Crystal  Space group  Theory  Remark  Formation energy referenced to the F222 phases of ScTaGe4 and ScTaPb4 [meV atom⁻¹]
monoclinic ScTaPb3Ge  C2, #5  PET-OMAD-S (machine-learned potential)  doubtful: the cell and its end members may not have kept one structure  78.59